{"compound": "orthorhombic MnCo₃", "space_group": "Pmmm, no. 47", "method": "PET-OMat-S (machine-learned potential)", "cell volume per atom [Å³ per atom]": 10.8}